Calculated properties

When Cl substituting for S (ClS) (site 1 of 3) in rhombohedral ZnS [R3m, No. 160] (1 of 12 replaced) is calculated with LDA, the substitution energy E$_{sub}$ is 1.83 eV.
We ran PBEsol on Sb substituting for Ge (SbGe) (site 1 of 2) in tetragonal HfSnGe$_{2}$O$_{8}$ [I-4, No. 82] (1 of 8 replaced) (remark: doubtful: it includes the strain energy of another functional's geometry) and found that its substitution energy E$_{sub}$ is 1.61 eV.
When Sb substituting for Se (SbSe) in tetragonal Cd$_{2}$SSe [P-4m2, No. 115] (1 of 8 replaced) is calculated with r2SCAN, the substitution energy E$_{sub}$ is 2.68 eV.
When Sb substituting for Ge (next to 4 Ge) in SnGe3 [P3m1] (1 in 27) is calculated with PBEsol, the substitution energy E$_{sub}$ is 0.46 eV.
When Ge substituting for As (GeAs) in chalcopyrite MgSiAs$_{2}$ (1 of 16 replaced) is calculated with optB88-vdW (remark: doubtful: it includes the strain energy of another functional's geometry), the substitution energy E$_{sub}$ is 1.40 eV.
We ran r2SCAN on Zn substituting for Si in Mo5B2Si [Fmmm] (1 in 4) (remark: doubtful: it includes the strain energy of another functional's geometry) and found that its substitution energy E$_{sub}$ is 1.47 eV.
We ran PET-OMat-S (machine-learned potential) on Co substituting for Pt (CoPt) (site 3 of 4) in monoclinic Pt$_{4}$GeSi$_{3}$ [Pm, No. 6] (1 of 16 replaced) and found that its substitution energy E$_{sub}$ is 0.28 eV.
When vanadium substituting for Ta in hexagonal TaNb$_{2}$N$_{3}$ [P-6m2, No. 187] (1 of 4 replaced) is calculated with PBEsol, the substitution energy E$_{sub}$ is 0.23 eV.
When W substituting for Ta in TaMoCo6 [P4/mmm] (1 in 4) is calculated with PBEsol, the substitution energy E$_{sub}$ is 0.73 eV.
We ran PBE on Mg substituting for Sn (MgSn) in triclinic SnSi$_{6}$C [P1, No. 1] (1 of 4 replaced) (remark: doubtful: it includes the strain energy of another functional's geometry) and found that its substitution energy E$_{sub}$ is -0.26 eV.
We ran PBE on Sb substituting for Nb (SbNb) (site 4 of 5) in orthorhombic Zr$_{2}$TaNb$_{5}$N$_{5}$ [Pmm2, No. 25] (1 of 10 replaced) (remark: doubtful: it includes the strain energy of another functional's geometry) and found that its substitution energy E$_{sub}$ is 4.03 eV.
When Al substituting for Sn (AlSn) in zinc-blende SnGe (1 of 16 replaced) is calculated with optB88-vdW (remark: doubtful: it includes the strain energy of another functional's geometry), the substitution energy E$_{sub}$ is -0.21 eV.
We ran PET-OMat-S (machine-learned potential) on Ge substituting for Si (GeSi) (next to 4 Si and 4 Ti) in orthorhombic ZrTi$_{3}$Si$_{8}$ [Amm2, No. 38] (1 of 24 replaced) and found that its substitution energy E$_{sub}$ is 0.26 eV.
When Sn substituting for In (SnIn) in monoclinic Sc$_{3}$InN$_{4}$ [C2/m, No. 12] (1 of 6 replaced) is calculated with PET-OMAD-S (machine-learned potential), the substitution energy E$_{sub}$ is 0.04 eV.
When Mg substituting for Si (MgSi) (site 6 of 8) in trigonal SnSi$_{2}$ [P3m1, No. 156] (1 of 32 replaced) is calculated with r²SCAN+rVV10 (remark: doubtful), the substitution energy E$_{sub}$ is 1.02 eV.
We ran MACE-MPA-0 (machine-learned potential) on In substituting for Nb (site 2 of 2) in Nb2WMoS8 [Pmm2] (1 in 4) (remark: doubtful: it includes the strain energy of another functional's geometry) and found that its substitution energy E$_{sub}$ is 4.04 eV.
When Sb substituting for Sn (SbSn) in rhombohedral SnSi$_{3}$ [R3m, No. 160] (1 of 7 replaced) is calculated with PET-OMat-S (machine-learned potential), the substitution energy E$_{sub}$ is 0.37 eV.
We ran LDA on S substituting for N (SN) in rhombohedral CdZrN$_{2}$ [R-3m, No. 166] (1 of 14 replaced) (remark: doubtful: it includes the strain energy of another functional's geometry) and found that its substitution energy E$_{sub}$ is 0.90 eV.
When Ge substituting for Ga (GeGa) in trigonal GaAl$_{3}$N$_{4}$ [P3m1, No. 156] (1 of 4 replaced) is calculated with LAK, the substitution energy E$_{sub}$ is 3.47 eV.
When Bi substituting for W (site 3 of 3) in NbW3Se8 [Pmm2] (1 in 6) is calculated with LDA (remark: doubtful: it includes the strain energy of another functional's geometry), the substitution energy E$_{sub}$ is 4.44 eV.
We ran PBEsol on Mo substituting for Ta (MoTa) in orthorhombic TaNbO$_{5}$ [Pmc2$_{1}$, No. 26] (1 of 4 replaced) and found that its substitution energy E$_{sub}$ is 3.55 eV.
When N substituting for O (4-fold site) in HgZnO2 [P3m1] (1 in 18) is calculated with PBEsol, the substitution energy E$_{sub}$ is 3.74 eV.
We ran PBE on Pb substituting for Sn (PbSn) in zeta′-Au$_{5}$Sn (1 of 4 replaced) (remark: doubtful: it includes the strain energy of another functional's geometry) and found that its substitution energy E$_{sub}$ is 0.47 eV.
We ran PBEsol+D3(BJ) on P substituting for Ge in zinc-blende GeC [F-43m] (1 in 16) (remark: doubtful: it includes the strain energy of another functional's geometry) and found that its substitution energy E$_{sub}$ is 0.64 eV.